Simulation summary

When unstrained SiC (4H, P63mc) is measured, the static permittivity is 9.66 (300 K). According to PBEsol, 10H-SiC (space group P3m1) (+1% biaxial strain in the (10-10) plane) has a static k value of 10.7.